First-principles data

When an ordered monolayer of the aminosilane C16H21NSi (O-H* + R-SiMe2(NMe2) → O-SiMe2R* + HNMe2, R = biphenyl-4-yl) on 4H-polytype SiC(0001) with every topmost Si atom bearing one OH (2-molecule cell, 3.05 molecules/nm²) is calculated with rev-vdW-DF2 (remark: this kind of calculation missed its lab check; on the hexagonally stacked one of this polytype's two terraces; such changes were mostly too negative; the uncoated slab has two close forms, which differ in work function), the change in work function after coating, taken as the vacuum-level step with band bending neglected is -0.30 eV.
When the band of the torsion of CH3 bonded to C (3 modes per cell) at the reacting site after the step SiH3(NiPr2) → SiH3* + NiPr2* on pristine Mo(110) (cell area 1.1 nm²) is calculated with rev-vdW-DF2 (remark: such values missed their lab check in r2SCAN+rVV10; the product may have lower forms), the intensity-weighted ⟨ν̃_harm⟩ is 313 1/cm.
We ran r2SCAN on an O atom (bonded to 3 In and 1 Zn at 2.04 to 2.20 Å) in amorphous phase of In-Ga-Zn-O with 2:3:1 cation stoichiometry (no defects, quench #7) (remark: such values missed their lab check; a learned potential made the glass; the sign means little, as η is near 1) and found that its ¹⁷O quadrupole coupling constant (C_Q) is -1.92 MHz and its quadrupole asymmetry parameter η is 0.92.
When the reaction BCl2* + H* → BCl* + HCl(g) (elimination from an adsorbed fragment; the group's Cl leaves with the other site's H, and its B atom bonds to that site) at neighbouring atoms of two dimers in one row (Ge-BCl2 and Ge-H) on otherwise H-terminated Ge(001)-(2×1) (2.56 nm² surface cell) is calculated with transition-state theory on HSE06-D3(BJ)//r2SCAN+rVV10 (remark: not checked against measurements; a higher saddle may lie on the way), the base-10 logarithm of the barrier-crossing rate constant in s⁻¹ at 300 °C is -10.0, the base-10 logarithm of the barrier-crossing rate constant in s⁻¹ at 400 °C is -6.5 and the base-10 logarithm of the barrier-crossing rate constant in s⁻¹ at 500 °C is -3.9.
When an O atom (bonded to 3 Ga; 3.03 Å from the defect) at interstitial H (charge +1; as a hydroxyl; nearest metals Ga at 2.3 Å, Zn at 2.5 Å, Zn at 2.5 Å, Ga at 2.9 Å and Ga at 3.1 Å) in amorphous gallium zinc oxide with an atomic Ga:Zn ratio of 2:1 is calculated with LAK on r2SCAN geometries (remark: such values missed their lab check; a learned potential made the glass), the ¹⁷O quadrupole coupling constant (C_Q) is 4.84 MHz.
When interstitial O₂ in a-InGaZnO with In:Ga:Zn = 1:4:1 (EF = EC, O₂ gas reference) is calculated with HSE06 (relaxed in HSE06) (remark: a learned potential made the glass; not checked against measurements, and a related check on crystals missed; without dispersion), the standard deviation among sites neighboring voids of the formation energy of the defect with charge 0 is 0.40 eV, the standard deviation among sites neighboring voids of the formation energy of the defect with charge -1 is 0.35 eV and the standard deviation among sites neighboring voids of the formation energy of the defect with charge -2 is 0.21 eV.
When Mg on Al's site next to Zn on Al's site in wurtzite AlN [P63mc] (charge 0, spin 1, about Cs symmetry, nucleus: Zn with 4 N at 1.93 to 2.13 Å, part of the defect, 2.06 Å from the atom with the most spin) is calculated with r2SCAN on HSE06 geometries (remark: the isotropic part lacks core polarization), the isotropic hyperfine coupling constant of ⁶⁷Zn is -51.8 MHz and the Zn-67 anisotropic HFCC A_dip (A∥ = A_iso + 2A_dip) is 3.89 MHz.
When an O atom (bonded to 1 In, 1 Ga and 1 Zn; 2.05 Å from the defect) at interstitial H (charge +1; as a hydroxyl; nearest metals Ga at 2.5 Å, Zn at 2.5 Å, Zn at 2.6 Å, In at 2.8 Å and Ga at 3.0 Å) in amorphous phase of In-Ga-Zn-O with 1:2:1 cation stoichiometry is calculated with HSE06 on r2SCAN geometries (remark: such values missed their lab check; a learned potential made the glass; the sign means little, as η is near 1), the ¹⁷O quadrupole coupling constant (C_Q) is 5.07 MHz.
When a H-on-P substitution (H_P) in zinc blende BP [F4̄3m, #216] (q = +2, H relaxed off-site, no electron–phonon scattering, defect density 1e20 cm⁻³) is calculated with r2SCAN + T-matrix and Boltzmann transport (remark: this method missed its lab check on dopants that give free carriers), the κL reduction at 300 K is 71 % and the increase in thermal resistivity at 300 K is 5.2 m K/kW.
We ran RPBE-D3//r2SCAN+rVV10 on HBr adsorbate on a bare m-ZrO₂(001) slab (coverage 0.93 per nm², reacted: split into Br (on Zr) and H (on O), 1 Br-H bond opened) (remark: not checked against measurements; the surface is metastable, as it has a lower form) and found that its reactive adsorption energy from the gas (negative if exothermic) is -2.38 eV.
We ran RPBE on a single Mg atom adsorbed at the B step edge (triangular microfacet) of Pt(111) and found that its energy change on moving from the terrace to the foot of the step is -0.613 eV.
When an O atom (bonded to 3 Ga; 3.67 Å from the defect) at an O vacancy holding one H (charge -1; as H on metal; the missing O was bonded to 1 In and 3 Ga; nearest metals Ga at 1.7 Å, Ga at 1.9 Å, Ga at 2.2 Å, In at 2.5 Å and Ga at 3.4 Å) in amorphous indium gallium oxide with an atomic In:Ga ratio of 1:2 is calculated with LAK on r2SCAN geometries (remark: such values missed their lab check; a learned potential made the glass; it may ionize in a larger cell; metals trap two of the electrons, and in HSE06 such forms are almost never as stable as charge +1; the sign means little, as η is near 1), the ¹⁷O quadrupole coupling constant (C_Q) is -2.58 MHz.
When a vanadium-on-B substitution in BN [F4̄3m, #216] (charge +1, spin 1/2, about D2d symmetry, nucleus: B with 4 N at 1.54 to 1.57 Å, 2.62 Å from the atom with the most spin, mean of 4 alike) is calculated with r2SCAN on HSE06 geometries, the e²qQ/h for ¹¹B is 0.60 MHz and the local spin population from Voronoi analysis is 0.000 electrons.
When Fe cluster with 2 atoms on Co(0001) (most stable of the structures adsorbed flat) is calculated with RPBE, the minimum intra-cluster Fe-Fe bond length is 2.68 Å, the shortest adsorbate–Co(surface) distance is 2.32 Å, the Bader charge transfer from the cluster to the support (positive when the cluster loses electrons) is 0.40 e, the total Hirshfeld spin moment of the cluster is 6.4 Bohr magnetons and the adhesion energy relative to the free cluster frozen in its supported geometry (positive = bound) is 5.56 eV.
When the arsenic vacancy with an added fluorine atom near the interface of Al₂O₃ deposited on cation-terminated In₀.₅Ga₀.₅As(001) (distance into In₀.₅Ga₀.₅As from interface 1: 7.9 Å (upper cation-terminated (001) face of In₀.₅Ga₀.₅As, Al₂O₃ overlayer)) is calculated with HISS (remark: one site in one model; not checked against measurements), the detachment energy of fluorine as a free atom, with the charge state staying at +1 is 4.30 eV, the detachment energy of fluorine as a free atom, with the charge state staying at 0 is 5.08 eV, the E_bind(F) (relative to the isolated atom, εF at the VBM of In₀.₅Ga₀.₅As, positive if exothermic) is 5.12 eV, the binding energy with respect to free atomic fluorine for a mid-gap Fermi level in In₀.₅Ga₀.₅As (positive means favourable) is 4.70 eV and the F binding energy Eb (free-atom reference, positive if bound, EF at the In₀.₅Ga₀.₅As CBM) is 4.95 eV.
When [AsO(C₆H₄O₂)(OH)]²⁻(aq) (trigonal pyramidal, singlet, ligand bound by 1 phenolic O; ligand, in any protonation state: catecholate) is calculated with ωB97M-V/SMD//B3LYP-D4 with 12 explicit outer waters, the net intrinsic atomic orbital charge of the outer-sphere water molecules is -0.74 e.